Simulation summary

Task: estimate the r²SCAN result for tetragonal SnNbZr (I4/mmm).
Answer: heat of formation -0.47 eV atom⁻¹

Q: What does r²SCAN give for monoclinic OsRuYb₂O₆ (C2/m)?
A: The heat of formation is -2.11 eV atom⁻¹.

Task: estimate the r²SCAN result for orthorhombic Zn₅Ba₂Ge (Cmcm).
Answer: heat of formation -0.28 eV atom⁻¹

Task: estimate the r²SCAN result for Rb2LiScF6 (Fm-3m).
Answer: heat of formation -3.60 eV atom⁻¹

Task: estimate the r2SCAN+rVV10 result for monoclinic C₁₅H₁₅NO₃ (P2₁).
Answer: heat of formation -0.18 eV atom⁻¹

Task: estimate the r2SCAN+rVV10 result for cubic CdCs₆Br₈ (Fm-3m).
Answer: heat of formation -1.81 eV atom⁻¹

Q: What does r²SCAN give for cubic Fe₄WZr (F-43m)?
A: The heat of formation is 0.05 eV atom⁻¹.

Q: What does r2SCAN+rVV10 give for hexagonal Ga₃InTe₄ (P6₃mc)?
A: The heat of formation is -0.41 eV atom⁻¹.

Q: What does r²SCAN give for TiNbAlC (P63mc)?
A: The heat of formation is -0.72 eV atom⁻¹.

Task: estimate the r2SCAN+rVV10 result for orthorhombic Rb₄OSe (Fddd).
Answer: heat of formation -1.13 eV atom⁻¹

Q: What does r²SCAN give for La4AgAuN (Cmcm)?
A: The heat of formation is -0.75 eV atom⁻¹.

Q: What does r²SCAN give for monoclinic Cd₂CaTeO₆ (P2₁/c)?
A: The heat of formation is -1.75 eV atom⁻¹.

In the lab, Pt0.7Ni0.3 (alloy, Fm-3m) shows a formation enthalpy of -7.238 kJ/mol (298 K, solid solution, from solid Pt and Ni).
Q: What does r²SCAN give for triclinic Pt₇Ni₃ (P-1)?
A: The heat of formation is -0.08 eV atom⁻¹.

Task: estimate the r²SCAN result for tetragonal ZnPtIrV (P4mm).
Answer: heat of formation -0.57 eV atom⁻¹

Q: What does r²SCAN give for orthorhombic Pd₂Co₂Zr₅ (Cmce)?
A: The heat of formation is -0.35 eV atom⁻¹.

Task: estimate the r²SCAN result for hexagonal Al₂FeY₆ (P-62m).
Answer: heat of formation -0.17 eV atom⁻¹

Q: What does r²SCAN give for tetragonal Zn₅Ag₂Co (I4/mmm)?
A: The heat of formation is -0.02 eV atom⁻¹.

Q: What does r²SCAN give for monoclinic In₃AuCa (P2₁/m)?
A: The heat of formation is -0.47 eV atom⁻¹.

Task: estimate the r2SCAN+rVV10 result for monoclinic HfCe₂Cs₂S₆ (C2/m).
Answer: heat of formation -2.04 eV atom⁻¹

Q: What does r2SCAN+U give for monoclinic V₂O₂F₃ (Cc)?
A: The heat of formation is -2.85 eV atom⁻¹.

Q: What does r²SCAN give for tetragonal Ni₉CoFe₂ (P4/mmm)?
A: The heat of formation is -0.08 eV atom⁻¹.

Q: What does r²SCAN give for orthorhombic AlCu₁₄Si (Amm2)?
A: The heat of formation is -0.04 eV atom⁻¹.

Q: What does r²SCAN give for monoclinic Ga₂Cu₃Ti₄ (C2/m)?
A: The heat of formation is -0.29 eV atom⁻¹.

Task: estimate the r2SCAN+U result for K2NpSnCl8 (P2/m).
Answer: heat of formation -1.88 eV atom⁻¹